Simulation summary

CAM-B3LYP+SOC run on HfThI8 (space group I-4m2) finished: calculated VBM–CBM gap = 4.58 eV
HSE06 hybrid DFT run on CaGeSeO6 (space group P312) finished: single-crystal elastic constant C33 = 153.4 GPa, single-crystal elastic constant C44 = 49.99 GPa, Hill-averaged Poisson ratio = 0.271, longitudinal sound speed in the polycrystalline material = 6.940 km s⁻¹, transverse acoustic velocity vT in polycrystalline form = 3.890 km s⁻¹, Debye temperature from elastic constants = 569.9 K